At the r2SCAN+rVV10 level, Mg2Pt3In in Cmmm shows a mass per unit volume of 12.96 g cm⁻³, a decomposition energy (negative if stable) of 1 meV atom⁻¹, an E$_{coh}$ per atom of 4.90 eV atom⁻¹ and a DOS at the Fermi level of 0.19 per eV per atom. According to HSEsol, Ga16 Mg1 Pb7 Se16 Te16 in C2, no. 5 has a mass per unit volume of 6.14 g cm⁻³ and a decomposition energy (negative if stable) of 39 meV atom⁻¹. According to r2SCAN+U, Ca6MoO8 in Fm-3m has a mass per unit volume of 3.63 g cm⁻³ and a decomposition energy (negative if stable) of 9 meV atom⁻¹. In the lab, NbSe2 (P63/mmc) shows a density of 6480 kg/m³. According to rev-vdW-DF2, 3R-NbSe$_2$ in R3m, no. 160 has a mass per unit volume of 6.36 g cm⁻³, a decomposition energy (negative if stable) of 5 meV atom⁻¹ and a DOS at the Fermi level of 0.96 per eV per atom.